Computed values

Crystal, Case, Functional, Remark, Enthalpy at 298 K relative to the separated reactants [kJ/mol]
reactant complex of the gas-phase abstraction TiCpCl3 + GeH3 → TiCpCl2 + GeH3Cl, spin-1/2 state, PBE0-D3(BJ)//ωB97X-D3(BJ), not checked against measurements, -8.4